Calculated properties

Q: What does PBEsol ΔSCF on r²SCAN+rVV10 geometries give for a C atom (bonded to 3 H and C; one of 6 alike) of gaseous tris(diethylamido)aluminium (Al(NEt2)3) (isolated molecule) (remark: its lab check passed, but lacked some of these elements)?
A: The core-level C 1s binding energy (from the vacuum level, calibrated to one measured line) is 290.12 eV and the core-level C 1s binding-energy shift (relative to C bonded to 4 H in gaseous CH4) is -0.72 eV.